Simulation summary

Formula, Space group, Functional, Result
Nb2AuB2, #65, DFT (r2SCAN), D(EF) 0.35 per eV per atom
Y5Pt2In, I4/mcm, DFT (r2SCAN), Y 4d projected DOS at the Fermi level (states/eV per Y atom) 1.16; Pt 5d projected DOS at the Fermi level (states/eV per Pt atom) 0.15; In 5s projected DOS at the Fermi level (states/eV per In atom) 0.026; In 5p projected DOS at the Fermi level (states/eV per In atom) 0.72